Calculated properties

reaction Ru(acac)(CO)* → Ru(CO)* + acac* on Ru/Si-terminated CsCl-type RuSi(110), acac: acetylacetonate by rev-vdW-DF2 => Ru-O bond length in the transition state (breaking bond) 2.69 angstrom, transition-state imaginary-mode wavenumber with immobile slab atoms, sign dropped 16 1/cm, total net Bader charge of the adsorbed species in the TS geometry -1.41 e, zero-point energy contribution to the forward activation barrier -0.03 eV
amorphous Al2O3 with 7.2 OH/nm², reaction O-H* + HfCp2Me2 → O-Hf(C5H5)Me2* + CpH (HfCp2Me2 = bis(cyclopentadienyl)dimethylhafnium), 1.11 nm² cell by rev-vdW-DF2//r2SCAN+rVV10 (remark: not checked against measurements; one patch of a glass that a learned potential made; the slab has a lower form) => ΔE, separated reactants → adsorbed products -1.14 eV, E(separated products) − E(separated reactants) -0.48 eV, reaction energy from the separated reactants to the separated products, with the surface annealed -0.64 eV, gaseous product desorption energy 0.66 eV
CoCl2 surface with (10-14) orientation, reaction Co(NH3)2* + 2 Cl* → Co vacancy + CoCl2(NH3)2(g) at a top Co atom (originally bonded to 5 Cl), 1.49 nm² cell by HSE06-D3(BJ)//r2SCAN+rVV10 (remark: not checked against measurements; another spin state is close in energy) => E_des of the etch product 2.52 eV
gas-phase dissociative electron attachment e⁻ + MoEtCl4 → MoCl4 + C2H5⁻ by r2SCAN-D4//ωB97X-D3(BJ) (remark: not checked against measurements) => thermochemical threshold Eth(0 K) 1.31 eV
gas-phase dissociation GeMe3(iPr) → GeMe3 + iPr by r2SCAN-D4//ωB97X-D3(BJ) (remark: not checked against measurements) => bond cleavage energy at 0 K 2.82 eV
silica (P3121), α-quartz structure, in biaxial tension in (10-10), equal strains in the plane, free along its normal by DFT (r2SCAN) => volumetric strain under a biaxial strain of 14% 18.8 %, volumetric strain under a biaxial strain of 16% 20.5 %, volumetric strain under a biaxial strain of 18% 22.2 %, volumetric strain under a biaxial strain of 20% 23.9 %, volumetric strain under a biaxial strain of 22% 25.8 %, volumetric strain under a biaxial strain of 22.5% 26.5 %
gas-phase dissociative ionization e⁻ + MgCl(NHMe) → MgCl⁺ + NHMe + 2 e⁻ by B2GP-PLYP-D3(BJ)//ωB97X-D3(BJ) (remark: not checked against measurements) => thermochemical threshold Eth(0 K) 10.85 eV
clean Cu(111) surface, reaction MoO2Cl2 → MoO2Cl* + Cl* at a full inhibitor layer of pyridine (bound by pyridine → C5H4N* + ½ H2; 4.7 per nm²), less one molecule per cell,, 1.48 nm² cell by r2SCAN+rVV10 (remark: not checked against measurements; the inhibitors move aside, over an unknown barrier) => transition-state energy relative to the separated reactants -1.36 eV, activation energy from the adsorbed state 0.30 eV, change in transition-state energy due to the inhibitor (inhibited − uninhibited, most favorable site on each) 0.01 eV, ΔE, separated reactants → adsorbed products -2.00 eV